Calculated properties

Q: What does r²SCAN give for neutral V_O in double perovskite Ca2FeReO6?
A: The change in net spin moment caused by a single vacancy is -2 Bohr magnetons.

Q: What does r2SCAN+rVV10 give for rhombohedral Sm2InTe (R-3m) (remark: 4f moments left out)?
A: The magnetic moment is 0.00 μ_B/atom.

Task: estimate the r²SCAN result for hexagonal BaZnOSe (P6_3mc).
Answer: bulk elastic modulus 56 GPa

Q: What does RPBE give for a (1 1 1) slab of cubic TmIr (Pm-3m)?
A: The CO adsorption energy using the revised PBE functional of Hammer, Hansen and Nørskov is -2.45 eV.

Task: estimate the r2SCAN+rVV10 result for a (10-11) slab of hexagonal Y3GeN2 (P6_3/mmc).
Answer: surface energy σ 1.55 J/m²

Q: What does HSE give for cubic Pt2In2O7 (Fd-3m)?
A: The calculated band gap Eg is 3.82 eV.

Q: What does HSEsol give for Ag16GaAl15Te8Se24 (P1)?
A: The calculated band gap with SOC is 1.96 eV, the ρ_calc is 5.24 g/cm^3 and the E_compound − E_competing phases is 17 meV per atom.

Q: What does r2SCANh give for Be15SnTe8S8 (C2)?
A: The formation energy per atom is -0.71 eV per atom.

Q: What does r²SCAN give for AgPdF4 (C2/m)?
A: The cell volume per atom is 14.8 Å³/atom.

Q: What does r2SCAN, without spin-orbit coupling, over all directions give for rhombohedral Al4C3?
A: The CBM effective mass is 0.38 m0.

Task: estimate the HSE06 with spin-orbit coupling where it matters, over all directions result for Ca8HgZnFe6Si16O48 (C2) (carriers: electrons) (remark: without spin-orbit coupling).
Answer: CBM effective mass 0.83 m0

Task: estimate the r2SCAN+rVV10 result for monoclinic Y3GaTe2 (C2/m).
Answer: ρ_calc 5.80 g/cm^3, E_compound − E_competing phases 15 meV per atom, crystal binding energy relative to isolated atoms 4.85 eV per atom and DOS at EF 0.22 per eV per atom